crystal  space group  theory  result
Bi2In2Pd3  R-3m, No. 166  r2SCAN+rVV10  ε″ (interband, 0.5 eV) 62; ε″ (interband, 0.75 eV) 48; ε″ (interband, 1 eV) 40; ε″ (interband, 1.25 eV) 33; ε″ (interband, 1.5 eV) 18; ε″ (interband, 2 eV) 16
SrAu3Ga4  P4/mmm  r²SCAN  ε″ (interband, 3 eV) 8.7; ε″ (interband, 5 eV) 4.7
Zn5IrRh4  P4/mmm, No. 123  r²SCAN  ε″ (interband, 0.5 eV) 29; ε″ (interband, 0.75 eV) 16; ε″ (interband, 1 eV) 11; ε″ (interband, 1.25 eV) 8.0; ε″ (interband, 1.5 eV) 6.7; ε″ (interband, 2 eV) 8.6
AuSn3Te2  I4/mmm  r2SCAN+rVV10  ε″ (interband, 3 eV) 12; ε″ (interband, 5 eV) 4.5